DFT results

BaNiRuAs2 (space group I-4m2, tetragonal) by r²SCAN => cell volume per atom 20.7 Å3/atom